crystal	space group	theory	bulk modulus [GPa]
Co3Si	Fm-3m	r2SCAN	225